First-principles data

DFT-r2SCAN gives KBa11Ru3OsH24O3F (Pm) a calculated density of 5.50 g/cm^3, an energy relative to competing phases of 37 meV atom⁻¹ and a cohesive energy per atom of 3.64 eV/atom.

r²SCAN+rVV10 gives the (21$\bar{3}$0) Ba$_3$CaTe$_2$S$_3$ surface (P6$_3$/m, #176) a γ$_{surf}$ of 0.5 J/m^2.